First-principles data

Compound	Theory	Remark	ΔE for moving the solute from its most stable bulk Ru site to the segregation site (negative = downhill) [eV]
W diffusion along the Σ13 (31-40)[0001] symmetric tilt grain boundary in hcp Ru	GGA-PBEsol	the same calculation in r2SCAN missed its lab check	-0.32